DFT results

[PW91] In2Al2P3Sb [No. 38], Ima2 ordering (remark: doubtful: it includes the strain energy of another functional's geometry): energy of formation = -0.32 eV per atom
[PET-MAD-S 1.6 (machine-learned potential)] WTaGeSi3 [Cm]: energy of formation = -0.24 eV per atom
[revTPSS] In3GaP4 [R3m] (remark: doubtful: it includes the strain energy of another functional's geometry): energy of formation = -0.18 eV per atom
[SCAN] LuBiAl2O6 [No. 146] (remark: doubtful: it includes the strain energy of another functional's geometry): energy of formation = -2.92 eV per atom
[r²SCAN] HfSnS2Se2, atomically thin sheet: energy of formation = -1.01 eV per atom
[PBE+D3(BJ)] LuAl2GaO6 [No. 146]: energy of formation = -2.82 eV per atom
[MACE-MPA-0 (machine-learned potential)] GaScN2 [No. 187]: energy of formation = -1.02 eV per atom
[LDA] Ga2TeSe, atomically thin sheet: energy of formation = -0.40 eV per atom
[LAK] InSbO2S2 [No. 65] (remark: doubtful: it includes the strain energy of another functional's geometry): energy of formation = -1.00 eV per atom
[GGA-PBE] NaCl-type SnSe: energy of formation = -0.43 eV per atom [experiment: SnSe (Pnma): formation enthalpy = -86.4 kJ/mol]
[LAK] Ti6FeTeS [No. 174] (remark: doubtful: it includes the strain energy of another functional's geometry): energy of formation = -0.41 eV per atom
[SevenNet-l3i5+D3(BJ) (machine-learned potential)] HgZnTe2 [No. 160]: energy of formation = -0.24 eV per atom
[GGA-PBEsol] W3MoS8 [No. 187] (remark: doubtful: it includes the strain energy of another functional's geometry): energy of formation = -0.96 eV per atom
[revTPSS] Ag3In4 [No. 139] (remark: doubtful: it includes the strain energy of another functional's geometry): energy of formation = 0.00 eV per atom
[optB86b-vdW] GaB12C2 [No. 166] (remark: doubtful: it includes the strain energy of another functional's geometry): energy of formation = 0.00 eV per atom
[PET-MAD-S 1.6 (machine-learned potential)] RuCuAl [No. 216]: energy of formation = 0.22 eV per atom
[LDA] MgBe2Zn3Se6 [No. 157]: energy of formation = -0.79 eV per atom
[r²SCAN] VWCN [P3m1] (remark: doubtful: it includes the strain energy of another functional's geometry): energy of formation = -0.65 eV per atom
[r²SCAN] TiNbO4 [No. 119]: energy of formation = -3.02 eV per atom
[PET-OMAD-S+D3(BJ) (machine-learned potential)] InGaAs2 [No. 156]: energy of formation = -0.16 eV per atom
[AM05] SiO2 [No. 180]: energy of formation = -2.75 eV per atom [experiment: SiO2 (amorphous): formation enthalpy = -903.49 kJ/mol (298.15 K)]
[LDA] NiTa2O6 [P42/mnm], spins ferromagnetic: energy of formation = -2.69 eV per atom
[GGA-PBEsol] HfTeSe2, atomically thin sheet (remark: doubtful: it includes the strain energy of another functional's geometry): energy of formation = -0.90 eV per atom
[r²SCAN] Au2BiScO4 [P-3m1]: energy of formation = -1.54 eV per atom
[PET-OMAD-S (machine-learned potential)] vacancy-ordered double perovskite K2SnBr6 [No. 225]: energy of formation = -1.30 eV per atom [experiment: K2SnBr6 (phase not stated): formation enthalpy = -1218 kJ/mol (298 K)]
[MACE-MPA-0 (machine-learned potential)] AlInC3N6 [No. 161]: energy of formation = -0.28 eV per atom
[GGA-PBE] FeTaP2Cl2 [P-6m2] (remark: doubtful: it includes the strain energy of another functional's geometry): energy of formation = -0.35 eV per atom
[MS2] PbSnSTe [No. 38] (remark: doubtful: it includes the strain energy of another functional's geometry): energy of formation = -0.27 eV per atom
[PET-OMat-S (machine-learned potential)] NbCr3C4 [No. 47]: energy of formation = 0.04 eV per atom
[AM05] Ta5CrC3N3 [Imm2] (remark: doubtful: it includes the strain energy of another functional's geometry): energy of formation = -0.63 eV per atom
[MACE-MPA-0 (machine-learned potential)] Mg4GeSiO8 [P3m1]: energy of formation = -2.67 eV per atom
[GGA-PBEsol] Ti3NbCo8 [No. 160]: energy of formation = -0.31 eV per atom